Simulation summary

TaAgPdCu (P4/nmm) | EAM (force field) (remark: doubtful: it relaxed to a cell whose proportions differ from the given one's by over 8%) | energy of mixing from TaAg2Cu and TaPd2Cu in the P4/mmm structure 16.61 meV/atom